We ran PBEsol on one Co adatom at the A step of Au(111), the step with a square microfacet and found that its energy at the step's foot relative to the terrace is -0.973 eV.